Calculated properties

- monoclinic intermetallic CaLaRh2Al4 [P2_1/m]: PBEsol shear modulus 41 GPa, Young's modulus 104 GPa
- tetragonal Fe4BAs2 [I4/mcm], compare: mixture: RPBE against the same mixture relaxed again energy in RPBE above the mixture of its competing phases 77 meV per atom
- tetragonal Lu3Mg2GaGe2O12 [I4_1/acd]: r2SCAN bulk modulus 164 GPa
- triclinic CsNbWO5F2 [P1]: HSE06 calculated least direct gap 4.62 eV
- monoclinic TaI3Br(20-1) slab [C2/m]: r2SCAN ionization energy 5.61 eV
- anatase titanium dioxide(101) slab: r2SCAN+rVV10 surface energy 0.85 J/m2; vs expt.: TiO2 (anatase, I41/amd): mean surface energy 0.74 J/m² (anhydrous surface)
- scheelite-type lutetium orthovanadate: HSE06 calculated least direct gap 4.18 eV; vs expt.: LuVO4 (I41/amd): band gap 3.8 eV (single crystal)
- rhombohedral NiHf8Si4Te8 [R-3m]: r2SCAN net moment 0.00 μB/atom
- triclinic Bi3SbO8(110) slab [P-1]: r2SCAN (remark: may be polar) surface energy 1.09 J/m2
- monoclinic WSi2O6 [C2/c], neutral missing oxygen atom (V_O), O-rich conditions: r2SCAN+U defect formation energy 5.42 eV
- monoclinic zirconium tin oxide ZrSn3O8 [P2/m]: r2SCAN shear modulus 98 GPa, Young's modulus 254 GPa
- GaZr4N3 [P63/mmc]: r2SCAN volume 14.1 Å³/atom
- tetragonal strontium calcium tin telluride SrCa2SnTe4 [P4/mmm]: r2SCAN+rVV10 density 4.95 g/cm³, energy above competing phases 24 meV/atom, cohesive energy 4.00 eV/atom
- rhombohedral intermetallic ScTi2Mo2Ru2 [R-3m]: r2SCAN energy of formation -0.46 eV/atom
- tetragonal Li2TlCa4InO8 [P4mm]: r2SCAN+rVV10 volume 12.7 Å³/atom
- tetragonal copper zinc aluminum selenide CuZn2AlSe4(102) slab [I-42m], slab: large: the study of adsorption in HSE06+D4 (starting from r2SCAN's structures) adsorption energy of CO by HSE06+D4 -0.68 eV